{"compound": "Sr₂Zn₃Al₅", "space_group": "P-4m2", "system": "+1.5% biaxial strain in the (110) plane", "method": "DFT-PBEsol", "energy relative to the unstrained structure [meV/atom]": 3.040, "average of the two in-plane principal stresses (tension taken as positive) [GPa]": 1.667}
{"compound": "potassium tantalum oxide (KTaO₃)", "space_group": "Pm-3m", "system": "-0.5% biaxial strain in the (110) plane", "method": "r2SCAN-L", "energy relative to the unstrained structure [meV/atom]": 1.055, "average of the two in-plane principal stresses (tension taken as positive) [GPa]": -2.086}
{"compound": "Mg₃Nb₆O₁₁", "space_group": "P-3m1", "system": "-2.25% biaxial strain in the (0001) plane", "method": "DFT-PBEsol", "energy relative to the unstrained structure [meV/atom]": 14.46, "average of the two in-plane principal stresses (tension taken as positive) [GPa]": -8.618}
{"compound": "SrMn7O12", "space_group": "Im-3", "system": "-2% biaxial strain in the (001) plane", "method": "SevenNet-0 (machine-learned potential)", "energy relative to the unstrained structure [meV/atom]": 3.500, "average of the two in-plane principal stresses (tension taken as positive) [GPa]": -2.799}
{"compound": "elemental silver (Ag)", "system": "+0.75% biaxial strain in the (111) plane", "method": "EAM (force field)", "energy relative to the unstrained structure [meV/atom]": 1.135, "average of the two in-plane principal stresses (tension taken as positive) [GPa]": 1.390}
{"compound": "ordered Sc₄Al₀.₅In₀.₅BiN₂", "space_group": "Imm2", "system": "+3% biaxial strain in the (001) plane", "method": "PET-OMAD-S (machine-learned potential)", "energy relative to the unstrained structure [meV/atom]": 17.54, "average of the two in-plane principal stresses (tension taken as positive) [GPa]": 5.316}
{"compound": "In₅GaSe₆", "space_group": "Cm", "system": "+1% biaxial strain in the (001) plane", "method": "PET-OMAD-S+D3(BJ) (machine-learned potential)", "energy relative to the unstrained structure [meV/atom]": 1.301, "average of the two in-plane principal stresses (tension taken as positive) [GPa]": 0.802}
{"compound": "Ag₂InSeS₂", "space_group": "Cc", "system": "+3% biaxial strain in the (001) plane, other dimensions held", "method": "DFT-PBEsol", "energy relative to the unstrained structure [meV/atom]": 17.37, "average of the two in-plane principal stresses (tension taken as positive) [GPa]": 3.643}
{"compound": "Ca3ScAu4", "space_group": "P4/mmm", "system": "-4.5% biaxial strain in the (001) plane, other dimensions held", "method": "DFT-PBEsol", "remark": "doubtful", "energy relative to the unstrained structure [meV/atom]": 45.94}
{"compound": "MnFe3Ni8", "space_group": "Fmmm", "system": "+1.5% shear strain between [001] and [010]", "method": "MEAM (force field)", "energy relative to the unstrained structure [meV/atom]": 0.723, "shearing stress [GPa]": 1.360}
{"compound": "Tl2BiO5", "space_group": "C2/c", "system": "-1.5% uniaxial strain along [100]", "method": "MACE-MPA-0 (machine-learned potential)", "energy relative to the unstrained structure [meV/atom]": 0.584, "uniaxial tensile stress (negative in compression) [GPa]": -0.770}
{"compound": "Sb₄Te₃", "space_group": "R-3m", "system": "+3.6% shear strain between [11-20] and [0001]", "method": "DFT (LDA)", "energy relative to the unstrained structure [meV/atom]": 5.712, "shearing stress [GPa]": 1.682}
{"compound": "Hg₂MgSTe₂", "space_group": "I-4m2", "system": "-0.5% biaxial strain in the (110) plane", "method": "DFT-PBEsol", "energy relative to the unstrained structure [meV/atom]": 0.189, "average of the two in-plane principal stresses (tension taken as positive) [GPa]": -0.188}
{"compound": "stannic oxide (SnO₂)", "space_group": "Fd-3m", "system": "-3.6% uniaxial strain along [110]", "method": "DFT-PBEsol", "energy relative to the unstrained structure [meV/atom]": 9.298, "uniaxial tensile stress (negative in compression) [GPa]": -5.468}
{"compound": "RuIn₃", "space_group": "P4₂/mnm", "system": "-0.8% uniaxial strain along [100]", "method": "DFT-PBEsol", "energy relative to the unstrained structure [meV/atom]": 0.564, "uniaxial tensile stress (negative in compression) [GPa]": -0.975}
{"compound": "Cu₃AuSn₆", "space_group": "R-3m", "system": "-1% uniaxial strain along [0001]", "method": "PET-MAD-S 1.6 (machine-learned potential)", "energy relative to the unstrained structure [meV/atom]": 0.493, "uniaxial tensile stress (negative in compression) [GPa]": -0.695}
{"compound": "orthorhombic KCNS", "system": "+3% uniaxial strain along [100], other dimensions held", "method": "PET-OMAD-S (machine-learned potential)", "energy relative to the unstrained structure [meV/atom]": 1.565, "uniaxial tensile stress (negative in compression) [GPa]": 0.779}
{"compound": "ErTi2Ga4", "space_group": "I4/mmm", "system": "+1% biaxial strain in the (001) plane", "method": "SevenNet-0 (machine-learned potential)", "energy relative to the unstrained structure [meV/atom]": 1.113, "average of the two in-plane principal stresses (tension taken as positive) [GPa]": 0.977}
{"compound": "ε-tantalum mononitride", "space_group": "P-62m", "system": "+2.4% shear strain between [1-100] and [11-20]", "method": "PET-OMAD-S (machine-learned potential)", "energy relative to the unstrained structure [meV/atom]": 3.032, "shearing stress [GPa]": 3.488}
{"compound": "TiMoCo₃Pt₃", "space_group": "P-4m2", "system": "-2.25% biaxial strain in the (001) plane", "method": "PET-OMat-S (machine-learned potential)", "energy relative to the unstrained structure [meV/atom]": 13.54, "average of the two in-plane principal stresses (tension taken as positive) [GPa]": -7.240}
{"compound": "RuFe₂ZnC", "space_group": "P4/mmm", "system": "+3.6% uniaxial strain along [001]", "method": "MACE-MPA-0 (machine-learned potential)", "energy relative to the unstrained structure [meV/atom]": 14.76, "uniaxial tensile stress (negative in compression) [GPa]": 10.95}
{"compound": "L10 AuCu", "system": "-4.5% biaxial strain in the (100) plane, other dimensions held", "method": "MACE-MPA-0 (machine-learned potential)", "energy relative to the unstrained structure [meV/atom]": 63.38, "average of the two in-plane principal stresses (tension taken as positive) [GPa]": -17.25}
{"compound": "HfPd₂In", "space_group": "P4/mmm", "system": "+1.5% uniaxial strain along [100], other dimensions held", "method": "PET-OMat-S (machine-learned potential)", "energy relative to the unstrained structure [meV/atom]": 1.746, "uniaxial tensile stress (negative in compression) [GPa]": 1.978}
{"compound": "AgCu₈", "space_group": "P-31m", "system": "+1% uniaxial strain along [1-100]", "method": "DFT-PBEsol", "energy relative to the unstrained structure [meV/atom]": 0.577, "uniaxial tensile stress (negative in compression) [GPa]": 1.695}